Computed values

Task: estimate the PBEsol result for the band of the Si-C stretch of CH3 bonded to Si (mixed with the wag of SiH2 bonded to C and Si; one mode per cell) at the reacting site after the step SiH3CH3(g) → SiH2CH3* + H* (at an adatom and the nearest rest atom (bare Si and bare Si)) on clean Si(111)-2×2 with adatoms (1.5 nm² cell) (remark: the product may have lower forms).
Answer: mean length of the stretching bonds 1.875 Å

Q: What does rev-vdW-DF2 give for the band of the O-H stretch of OH bonded to Si (one mode per cell) at the reacting site before the step O-SiH3* + H2O → O-SiH2(OH)* + H2 (earlier: SiH3(NiPr2) binds at O-H and loses NiPr2 as HNiPr2) on α-cristobalite SiO2(101) with 4.9 single silanols per nm² (1.6 nm² cell)?
A: The mean length of the stretching bonds is 0.974 Å.